DFT results

With r2SCAN+U, we obtain for a randomly mixed alloy of MgCr1.5Ti0.5O4 [C2/m] an average Ti–O nearest-neighbor distance of 2.06 Å and an average Cr–O nearest-neighbor distance of 2.00 Å.
With r2SCAN, we obtain for a randomly mixed alloy of MnRh0.75Ir0.25 [Pm-3m] an average Mn–Ir nearest-neighbor distance of 2.63 Å and an average Mn–Rh nearest-neighbor distance of 2.63 Å.
With r2SCAN+U, we obtain for a randomly mixed alloy of Pd0.5V0.5F3 [C2/c] an average V–F nearest-neighbor distance of 1.90 Å and an average Pd–F nearest-neighbor distance of 2.10 Å.
With r2SCAN, we obtain for a random alloy of Hf2.25Ti0.75Ni20B6 [Fm-3m] an average Hf–Ni nearest-neighbor distance of 2.54 Å, an average Hf–B nearest-neighbor distance of 2.82 Å, an average Ti–Ni nearest-neighbor distance of 2.48 Å and an average Ti–B nearest-neighbor distance of 2.82 Å.
Calculations on a randomly mixed alloy of CdGe0.25Sn0.75As2 [I-42d] with r2SCAN+rVV10 yield an average Sn–As nearest-neighbor distance of 2.61 Å and an average Ge–As nearest-neighbor distance of 2.45 Å.
With r2SCAN, we obtain for a randomly mixed alloy of Ag0.367Pt0.633S [P42/mmc] an average Pt–S nearest-neighbor distance of 2.33 Å and an average Ag–S nearest-neighbor distance of 2.48 Å.
With r2SCAN+rVV10, we obtain for a randomly mixed alloy of W0.5Ta0.5Se2 [P63/mmc] an average Ta–Se nearest-neighbor distance of 2.58 Å and an average W–Se nearest-neighbor distance of 2.55 Å.
With r2SCAN+U, we obtain for a randomly mixed alloy of Sr2Cr0.25Al0.75TaO6 [Fm-3m] an average Cr–O nearest-neighbor distance of 1.96 Å and an average Al–O nearest-neighbor distance of 1.92 Å.
With r2SCAN+rVV10, we obtain for a randomly mixed alloy of Ru0.083Bi1.917Te3 [R-3m] an average Bi–Te nearest-neighbor distance of 3.16 Å and an average Ru–Te nearest-neighbor distance of 2.74 Å.
With r2SCAN, we obtain for a randomly mixed alloy of Co0.133Al0.867P [F-43m] (remark: Its Co was calculated without spin, though such an ion may have a moment. In our three tests the state with spin was the lower, so these values may be a wrong state's) an average Al–P nearest-neighbor distance of 2.37 Å and an average Co–P nearest-neighbor distance of 2.19 Å.
Calculations on a random alloy of Ta0.5Cr0.5 [Im-3m] with r2SCAN yield a mean separation between nearest-neighbor tantalum atoms of 2.78 Å, an average Ta–Cr nearest-neighbor distance of 2.71 Å and a mean separation between nearest-neighbor chromium atoms of 2.68 Å.
With r2SCAN, we obtain for a randomly mixed alloy of Sc0.75V0.25B2 [P6/mmm] an average V–B nearest-neighbor distance of 2.44 Å and an average Sc–B nearest-neighbor distance of 2.48 Å.
With r2SCAN, we obtain for a random alloy of Nb0.25Tb0.75B2 [P6/mmm] an average Nb–B nearest-neighbor distance of 2.60 Å and an average Tb–B nearest-neighbor distance of 2.67 Å.
With r2SCAN+rVV10, we obtain for a random alloy of Pb0.857Cd0.143Te [Fm-3m] an average Pb–Te nearest-neighbor distance of 3.24 Å and an average Cd–Te nearest-neighbor distance of 3.09 Å.
With r2SCAN, we obtain for a randomly mixed alloy of Cu2Cd0.75Mg0.25SiSe4 [Pmn21] an average Cd–Se nearest-neighbor distance of 2.66 Å and an average Mg–Se nearest-neighbor distance of 2.60 Å.
Calculations on a randomly mixed alloy of FeTi0.267Si0.733 [Pm-3m] with r2SCAN yield an average Fe–Si nearest-neighbor distance of 2.40 Å and an average Fe–Ti nearest-neighbor distance of 2.44 Å.
With r2SCAN+rVV10, we obtain for a randomly mixed alloy of CuAlS0.208Te1.792 [I-42d] an average Cu–Te nearest-neighbor distance of 2.57 Å, an average Cu–S nearest-neighbor distance of 2.32 Å, an average Al–Te nearest-neighbor distance of 2.62 Å and an average Al–S nearest-neighbor distance of 2.33 Å.
Calculations on a randomly mixed alloy of VFeO3 [R-3c] with r2SCAN+U yield an average V–O nearest-neighbor distance of 2.02 Å and an average Fe–O nearest-neighbor distance of 2.04 Å.
Calculations on a randomly mixed alloy of La2Sb0.75Bi0.25 [I4/mmm] with r2SCAN+rVV10 yield an average La–Sb nearest-neighbor distance of 3.38 Å and an average La–Bi nearest-neighbor distance of 3.42 Å.
With r2SCAN+rVV10, we obtain for a randomly mixed alloy of Ir0.083Bi1.917Te3 [R-3m] an average Bi–Te nearest-neighbor distance of 3.16 Å and an average Ir–Te nearest-neighbor distance of 2.71 Å.
With r2SCAN+U, we obtain for a randomly mixed alloy of YMn0.25V0.75O3 [Pnma] an average V–O nearest-neighbor distance of 2.01 Å and an average Mn–O nearest-neighbor distance of 2.08 Å.
Calculations on a randomly mixed alloy of V3Si0.75Sb0.25 [Pm-3n] with r2SCAN yield an average V–Si nearest-neighbor distance of 2.62 Å and an average V–Sb nearest-neighbor distance of 2.73 Å.
Calculations on a randomly mixed alloy of Mn0.833Ni2.167V2O8 [Cmce] with r2SCAN+U yield an average Ni–O nearest-neighbor distance of 2.07 Å and an average Mn–O nearest-neighbor distance of 2.14 Å.
With r2SCAN, we obtain for a randomly mixed alloy of AgAl0.767In0.233O2 [R-3m] an average In–O nearest-neighbor distance of 2.14 Å and an average Al–O nearest-neighbor distance of 1.93 Å.
With r2SCAN+rVV10, we obtain for a random alloy of AgIn0.1Al0.9Te2 [I-42d] an average In–Te nearest-neighbor distance of 2.79 Å and an average Al–Te nearest-neighbor distance of 2.63 Å.
With r2SCAN, we obtain for a random alloy of Co2Fe0.25Mn0.75Al [Fm-3m] an average Co–Fe nearest-neighbor distance of 2.44 Å and an average Co–Mn nearest-neighbor distance of 2.46 Å.
With r2SCAN+rVV10, we obtain for a randomly mixed alloy of V0.133Al0.867Sb [F-43m] an average Al–Sb nearest-neighbor distance of 2.67 Å and an average V–Sb nearest-neighbor distance of 2.68 Å.
Calculations on a randomly mixed alloy of Al0.509Ga0.491As [F-43m] with r2SCAN yield an average Ga–As nearest-neighbor distance of 2.46 Å and an average Al–As nearest-neighbor distance of 2.46 Å.
With r2SCAN, we obtain for a randomly mixed alloy of BaSn0.619Ti0.381O3 [Pm-3m] an average Ti–O nearest-neighbor distance of 2.00 Å and an average Sn–O nearest-neighbor distance of 2.07 Å.
With r2SCAN, we obtain for a randomly mixed alloy of Fe1.5Ni1.5Ge [Pm-3m] a mean separation between nearest-neighbor nickel atoms of 2.56 Å, an average Ni–Fe nearest-neighbor distance of 2.56 Å, an average Ni–Ge nearest-neighbor distance of 2.52 Å, a mean separation between nearest-neighbor iron atoms of 2.54 Å and an average Fe–Ge nearest-neighbor distance of 2.58 Å.
Calculations on a randomly mixed alloy of Mg0.25Ni0.75WO4 [P2/c] with r2SCAN+U yield an average Ni–O nearest-neighbor distance of 2.07 Å and an average Mg–O nearest-neighbor distance of 2.08 Å.
Calculations on a random alloy of CaV0.375Sn0.625O3 [Pnma] with r2SCAN+U yield an average V–O nearest-neighbor distance of 1.96 Å and an average Sn–O nearest-neighbor distance of 2.05 Å.